DFT results

A C atom (in C6H15NSi; bonded to 3 H and C; one of 4 alike) of reacted SiH3(NiPr2) (split into C6H16NSi (on N and Ta) and H (on Ta)) on clean cubic TaN(100) in a distorted geometry (surface concentration Γ = 0.65 nm⁻²) was studied in r2SCAN+rVV10 (remark: the thin slab distorts; the surface is metastable, as it has a lower form; other products may be lower), where its C–H bond length equals 1.09 Å, its length of the C–C bond equals 1.53 Å and its vertical distance above the highest heavy atom of the adsorbate-free surface equals 3.7 Å.
Within r2SCAN+rVV10, a C atom (bonded to H and 2 C; one of 5 alike) of intact adsorbed PhSH on Mo(110), with half a layer of O in threefold hollows (2×1) (coverage 0.89 per nm²) is found to have a C–H bond length of 1.08 Å, a length of the C–C bond of 1.39 Å and a vertical distance above the highest heavy atom of the adsorbate-free surface of 2.5 Å.
A C atom (in CH3Cl2Si; bonded to 3 H and Si) of reacted SiMeCl3 (split into CH3Cl2Si (on Ru) and Cl (on Ru)) on bare Ru(0001) (coverage 0.99 per nm²) was studied in r2SCAN+rVV10 (remark: other products may be lower), where its C–H bond length equals 1.09 Å, its C–Si bond length equals 1.86 Å and its vertical distance above the highest heavy atom of the adsorbate-free surface equals 3.8 Å.
A C atom (in a molecule with no bond to the surface; bonded to 3 H and S) of intact adsorbed MeSO3H on a-SiO2 with OH coverage of 4.1 nm⁻² (surface concentration Γ = 0.69 nm⁻²) was studied in r2SCAN+rVV10 (remark: one small patch, and a learned potential made the glass; the surface is metastable, as it has a lower form), where its C–H bond length equals 1.09 Å, its C–S bond length equals 1.76 Å and its vertical distance above the highest heavy atom of the adsorbate-free surface equals -2.3 Å.
Within r2SCAN+rVV10, a C atom (bonded to H and 2 C, and to N of the surface; C-C 1.46 to 1.57 Å, C-surface N 1.54 Å) of intact adsorbed aniline on pristine (0001) facet of β-phase Si3N4 (surface concentration Γ = 0.67 nm⁻²) (remark: the surface is metastable, as it has a lower form) is found to have a C–H bond length of 1.10 Å and a vertical distance above the highest heavy atom of the adsorbate-free surface of 1.1 Å.
A C atom (bonded to 3 H and Si; one of 3 alike) of intact adsorbed SiMe3(OEt) on amorphous Al2O3 with 7.2 OH per nm² (coverage 0.90 per nm²) was studied in r2SCAN+rVV10 (remark: one small patch, and a learned potential made the glass; the surface is metastable, as it has a lower form), where its C–H bond length equals 1.09 Å, its C–Si bond length equals 1.86 Å and its vertical distance above the highest heavy atom of the adsorbate-free surface equals 2.1 Å.
Within r2SCAN+rVV10, a C atom (in CH3; bonded to 3 H, and to Si of the surface) of reacted GaMe3 (split into C2H6ClGa (with Cl from the slab, with no bond to the surface) and CH3 (on Si)) on Si(100)-(2×1), with one Cl on each dimer atom (coverage 0.85 per nm²) (remark: other products may be lower) is found to have a C–H bond length of 1.09 Å, a d(C–Si_surf) of 1.88 Å and a vertical distance above the highest heavy atom of the adsorbate-free surface of -0.1 Å.
Within r2SCAN+rVV10, a C atom (bonded to 2 H, C and S) of intact adsorbed BuSH on a-HfO2 with OH coverage of 6.7 nm⁻² (surface concentration Γ = 0.84 nm⁻²) (remark: one small patch, and a learned potential made the glass) is found to have a C–H bond length of 1.09 Å, a length of the C–C bond of 1.52 Å, a C–S bond length of 1.83 Å and a vertical distance above the highest heavy atom of the adsorbate-free surface of -0.8 Å.
A C atom (bonded to 3 H and Si; one of 12 alike) of gaseous bis(bis(trimethylsilyl)amido)germanium (Ge(hmds)2) (isolated molecular species) was studied in r2SCAN+rVV10, where its C–H bond length equals 1.09 Å and its C–Si bond length equals 1.87 Å.
Within r2SCAN+rVV10, a C atom (in C5H5; bonded to H and 2 C, and to Ni of the surface; one of 4 alike) of reacted MgCp2 (split into C5H5Mg (on Ni) and C5H5 (on Ni and Si)) on bare NiSi(010), in the setting Pnma, whose b is the shortest axis (coverage 0.89 per nm²) (remark: the thin slab distorts; the surface is metastable, as it has a lower form; other products may be lower) is found to have a C–H bond length of 1.08 Å, a d_min(C–C) of 1.40 Å, a C-C bond length (max) of 1.46 Å, a d(C–Ni_surf) of 2.21 Å and a vertical distance above the highest heavy atom of the adsorbate-free surface of 2.3 Å.
A C atom (in C8H13Pt; bonded to H and 2 C, and to Ir of the surface; one of 2 alike) of the adsorbed product of the step Pt(MeCp)Me3 → Pt(MeCp)Me2* + Me* on pristine Ir(111) (surface concentration Γ = 0.98 nm⁻²) was studied in r2SCAN+rVV10 (remark: the product may have lower forms), where its C–H bond length equals 1.09 Å, its d_min(C–C) equals 1.47 Å, its C-C bond length (max) equals 1.51 Å, its d(C–Ir_surf) equals 2.14 Å and its vertical distance above the highest heavy atom of the adsorbate-free surface equals 2.2 Å.